Computed values

[PBE0-D3(BJ)//ωB97X-D3(BJ)] the reactant complex of the gas-phase protolysis RhCl3 + PH3 → Rh(PH2)Cl2 + HCl, singlet (remark: not checked against measurements; a ground state's spin is unsure): enthalpy at 298 K relative to the separated reactants = -191.7 kJ/mol
[PW6B95-D3(BJ)//ωB97X-D3(BJ)] product complex of the gas-phase ligand exchange Al(C2H5)2(CH3) + Al(CH3)3 → Al(C2H5)(CH3)2 + Al(C2H5)(CH3)2, calculated as a singlet (remark: not checked against measurements): enthalpy at 298 K relative to the separated reactants = -94.8 kJ/mol
[ωB97M-V//ωB97X-D3(BJ)] the reactant complex of the gas-phase ligand exchange Ti(CH3)Cl3 + Al(N(CH3)2)3 → Ti(N(CH3)2)Cl3 + Al(N(CH3)2)2(CH3), singlet (remark: not checked against measurements): enthalpy at 298 K relative to the separated reactants = -123.7 kJ/mol
[PBE0-D3(BJ)//ωB97X-D3(BJ)] product complex of the gas-phase protolysis Ru(CH3)Cp(CO)2 + N2H4 → Ru(NH2NH)(CH3)(CO)2 + CpH, calculated as a singlet (remark: not checked against measurements): enthalpy at 298 K relative to the separated reactants = 64.0 kJ/mol
[r2SCAN-D4//ωB97X-D3(BJ)] reactant complex of the gas-phase abstraction MoH2(EtCp)2 + OH → MoH2(cyclo[C(CH2CH2)CHCHCHCH])(EtCp) + H2O, 2S+1 = 2 (remark: not checked against measurements): enthalpy at 298 K relative to the separated reactants = -156.8 kJ/mol
[PBE0-D3(BJ)//ωB97X-D3(BJ)] reactant complex of the gas-phase protolysis Al(CH3CH(CH3)O)(CH3)2 + CH3C(O)OH → Al(CH3CH(CH3)O)(CH3C(O)O)(CH3) + CH4, calculated as a singlet (remark: not checked against measurements): enthalpy at 298 K relative to the separated reactants = -85.7 kJ/mol
[ωB97M-V//ωB97X-D3(BJ)] pre-reaction complex of the gas-phase insertion RhCl(CO)₂ + SiHCl → Rh(SiHCl₂)(CO)₂, calculated as a singlet (remark: not checked against measurements): enthalpy at 298 K relative to the separated reactants = -204.7 kJ/mol
[PW6B95-D3(BJ)//ωB97X-D3(BJ)] product complex of the gas-phase protolysis Ta((CH3)3CN)(N(CH3)2)3 + CH3OH → Ta((CH3)3CN)(N(CH3)2)2(CH3O) + HN(CH3)2, calculated as a singlet (remark: not checked against measurements): enthalpy at 298 K relative to the separated reactants = -108.4 kJ/mol
[ωB97M-V//ωB97X-D3(BJ)] ligand-transfer intermediate in the gas-phase reaction Nb(CH₃O)₅ + AlCl₃ → Nb(CH₃O)₄Cl + Al(CH₃O)Cl₂, in the singlet state, with the new bonds and those yet to be cleaved (remark: not checked against measurements): enthalpy at 298 K relative to the separated reactants = -211.9 kJ/mol
[r2SCAN-D4//ωB97X-D3(BJ)] the reactant complex of the gas-phase ligand exchange MoCl5 + Al(N(CH3)2)3 → Mo(N(CH3)2)Cl4 + Al(N(CH3)2)2Cl, doublet (remark: not checked against measurements): enthalpy at 298 K relative to the separated reactants = -78.7 kJ/mol